| formula | symmetry | system | functional | remark | result |
|---|---|---|---|---|---|
| Ga3P2As | C222, #21 | - | HISS | - | calculated minimum vertical band gap 2.393 eV |
| V2Ru3Zn | P4/mmm, #123 | - | GGA-PBEsol | - | bulk modulus 245 GPa |
| HfNbO4 | I-4m2, #119 | at 8 GPa | GGA-PBEsol | - | V/N 12.8 Å^3/atom |
| TiRu2RhAl2 | Cmmm, #65 | +2.4% uniaxial strain along [010], other dimensions held | DFT-LDA | - | average DOS within approximately ±0.2 eV of the Fermi level 0.428 states/eV per atom |
| Ga4AlP4Sb | Imm2 | - | DFT-LDA | - | V/N 21.2 Å^3/atom |
| InAlN2 | P3m1 | -0.75% uniaxial strain along [0001] | GGA-PBEsol | - | strain energy 0.622 meV per atom; uniaxial stress (+ tensile, − compressive) -1.886 GPa |
| Cd4SSe2Te | P3m1, #156 | - | r²SCAN | - | hole effective mass (harmonic mean over directions) 0.296 mₑ |
| MoSiC2 | R3m | - | PBEsol+DMFT | - | highest long-lived on-site d-electron moment in the paramagnetic (PM) phase 0.168 μB; highest instantaneous on-site magnetic moment of the d electrons 1.750 μB; m*/m_band 1.153 |
| ScAlGa | Cmcm, #63 | - | GGA-PBEsol | - | bulk modulus 89 GPa |
| YSF (yttrium fluorosulfide) | Pnma, #62 | -3% biaxial strain in the (001) plane | GGA-PBEsol | - | static ε_r 11.6 |
| La2GeSi | Amm2, #38 | - | GGA-PBEsol | - | bulk resistivity at room temperature 48.3 μΩ cm |
| SrAu2ZnGa | I-4m2, #119 | - | TM | - | formation enthalpy -0.44 eV atom⁻¹ |
| AgCu8 | I4/mmm, #139 | - | r²SCAN | without LO-TO splitting | ω_max(Γ) 252 1/cm |
| W2MoSi | Ama2, #40 | - | SG4 | - | formation enthalpy -0.22 eV atom⁻¹ |
| KAgSO4 | I-4, #82 | - | GGA-PBEsol | without LO-TO splitting | ω_max(Γ) 1039 1/cm |
| NbVC | P2_1/m, #11 | - | r²SCAN+SOC | - | V/N 12.6 Å^3/atom |
| Ta2TiSi2C5 | P3m1, #156 | -3% biaxial strain in the (11-20) plane | HSE | - | calculated E_gap 0.00 eV |
| HfSn3S8 | R-3m, #166 | on the lattice of TiSn3S8 | GAM | - | calculated minimum vertical band gap 1.049 eV |
| MoAuAl | I4mm, #107 | - | PET-OMAD-S (machine-learned potential) | - | shear modulus (VRH average) 47.72 GPa; E_VRH 131.3 GPa; elastic tensor component C11 278.2 GPa; elastic tensor component C12 130.2 GPa; elastic tensor component C13 131.5 GPa; elastic tensor component C33 241.1 GPa |
| WCuIrRh | F222 | - | r²SCAN | - | cell length a 5.519 Å; lattice parameter b 5.521 Å; unit-cell edge length c 7.247 Å; mass per unit volume 16.32 g/cm^3; average nearest-neighbour interatomic distance 2.663 Å; average distance between Cu and its 12 nearest neighbours 2.695 Å |
| Be2CdZn2Se5 | R3m, #160 | - | GGA-PBEsol | - | V/N 21.2 Å^3/atom |
| MnCo5 | P-62m, #189 | - | MEAM (force field) | - | bulk modulus 191 GPa |
| SrFe2O6 | P-31m, #162 | - | SevenNet-l3i5 (machine-learned potential) | not the ground state | elastic tensor component C44 34.27 GPa; Poisson's ratio (Voigt–Reuss–Hill average) 0.322; longitudinal acoustic velocity (polycrystalline average) 5.491 km/s; polycrystalline transverse sound velocity 2.812 km/s; Debye temperature derived from elastic moduli 398.6 K |
| RbKS5 | Cm, #8 | at 4.5 GPa | r²SCAN | - | V/N 24.1 Å^3/atom |